First-principles data

With r2SCAN, we obtain for a (1 1 0)-oriented surface of orthorhombic NbReS₂Te₂ [#44] (thickness t = 15.3 Å) a density of states within about 0.2 eV of the Fermi level of 0.426 states/eV per atom.
Calculations on a (0001) slab of Cu₂IrMg₄ (film thickness ~14 Å, plane indexed on the ordered lattice, Al replacing the outermost Mg atoms) with vdW-DF-cx yield a density of states within about 0.2 eV of the Fermi level of 0.466 states/eV per atom.
Calculations on the (100) surface of YZnNiGe2 [I-4m2] (4.0 Å film) with BEEF-vdW (remark: doubtful) yield a density of states within about 0.2 eV of the Fermi level of 0.405 states/eV per atom.
Calculations on a (001) slab of NbPt₃Rh (t_film ≈ 8 Å, surface ∥ parent {110}_tet, Ti replacing the outermost Nb) with r2SCAN yield a density of states within about 0.2 eV of the Fermi level of 0.779 states/eV per atom.
With PBEsol, we obtain for a (1 0 0)-oriented surface of tetragonal LaPdRhSi₂ [#119] (thickness t = 4.1 Å) a density of states within about 0.2 eV of the Fermi level of 0.858 states/eV per atom.
With PBEsol, we obtain for a (1 1 0)-oriented surface of monoclinic Ge₄Hf₄Ni [#12] (thickness t = 6.9 Å) a density of states within about 0.2 eV of the Fermi level of 0.742 states/eV per atom.
With r²SCAN+rVV10, we obtain for a (0 0 1)-oriented surface of monoclinic AuNiSn₃ [#14] (thickness t = 8.4 Å) a density of states within about 0.2 eV of the Fermi level of 0.341 states/eV per atom.
With r²SCAN+SOC, we obtain for a (1 0 0)-oriented surface of monoclinic GePdY₂ [#11] (thickness t = 10.8 Å) a density of states within about 0.2 eV of the Fermi level of 0.253 states/eV per atom.
With rev-vdW-DF2, we obtain for a (100) slab of Rh₅V₄ (t_film ≈ 8 Å, surface ∥ parent {110}_cubic, outermost Rh → Ir) a density of states within about 0.2 eV of the Fermi level of 1.085 states/eV per atom.
With SCAN+rVV10, we obtain for a (101̄0)-oriented surface of hexagonal Au₂CuSc₃Zn₃ [#189] (thickness t = 18.2 Å) a density of states within about 0.2 eV of the Fermi level of 0.685 states/eV per atom.
With r²SCAN+rVV10, we obtain for a (1 1 0)-oriented surface of tetragonal AsW [#109] (thickness t = 4.7 Å) a density of states within about 0.2 eV of the Fermi level of 0.405 states/eV per atom.
With PBEsol, we obtain for a (3 1 1)-oriented surface of cubic ordered Ba₀.₅Sr₀.₅ [#227] (thickness t = 11.5 Å) a density of states within about 0.2 eV of the Fermi level of 1.509 states/eV per atom.
With rVV10, we obtain for a (1 0 0)-oriented surface of tetragonal CaRh₂Si₂ [#139] (thickness t = 4.0 Å) (remark: doubtful) a density of states within about 0.2 eV of the Fermi level of 0.618 states/eV per atom.
Calculations on a (1 0 0)-oriented surface of orthorhombic HfSnZr [#62] (thickness t = 11.7 Å) with HSE06 yield a density of states within about 0.2 eV of the Fermi level of 0.772 states/eV per atom.
With HSE06, we obtain for orthorhombic As₃CuGe₂ [#44] a density of states within about 0.2 eV of the Fermi level of 0.051 states/eV per atom.
With r2SCAN, we obtain for a (101̄0)-oriented surface of rhombohedral Au₄CuMg₂Sn [#166] (thickness t = 5.3 Å) (remark: doubtful) a density of states within about 0.2 eV of the Fermi level of 0.337 states/eV per atom.